DFT results

Calculations on LaAg2Bi2 (Cmcm) (compare: mixture) with PBEsol against the same mixture relaxed again yield an energy in PBEsol above the mixture of its competing phases of 24 meV per atom.
With PBEsol against the same mixture relaxed again, we obtain for hexagonal palladium monotelluride (compare: mixture) an energy in PBEsol above the mixture of its competing phases of 2 meV per atom.
With PBEsol against the same mixture relaxed again, we obtain for tetragonal InCu2O4 (I41/a) (compare: mixture) an energy in PBEsol above the mixture of its competing phases of 5 meV per atom.
Calculations on rhombohedral Al7Ta4Ti2 (R-3m) (compare: mixture) with PBEsol against the same mixture relaxed again yield an energy in PBEsol above the mixture of its competing phases of 55 meV per atom.
Calculations on orthorhombic Ta3NaN5 (Cmcm) (compare: mixture) with PBEsol against the same mixture relaxed again yield an energy in PBEsol above the mixture of its competing phases of 33 meV per atom.
Calculations on tetragonal WSi (P4/nmm) (compare: mixture) with PBEsol against the same mixture relaxed again yield an energy in PBEsol above the mixture of its competing phases of -3 meV per atom.
Calculations on orthorhombic Cu2Ti (Cmcm) (compare: mixture) with PBEsol against the same mixture relaxed again yield an energy in PBEsol above the mixture of its competing phases of 0.0 meV per atom.
Calculations on tetragonal PdLaSb2 (P4/nmm) (compare: mixture) with PBEsol against the same mixture relaxed again yield an energy in PBEsol above the mixture of its competing phases of -20 meV per atom.